| Formula | Symmetry | System | Theory | Result |
|---|---|---|---|---|
| YTaO4 | Cmc21 | +1.5% uniaxial strain along [001] | DFT-PBEsol | CBM effective mass 1.57 mₑ |
| ZrRhAl5 | P4/mmm | -0.8% biaxial strain in the (100) plane | DFT-r2SCAN | average DOS within approximately ±0.2 eV of the Fermi level 0.293 states/eV per atom; energy relative to the unstrained structure 2.115 meV per atom; mean in-plane stress (negative in compression) -2.413 GPa |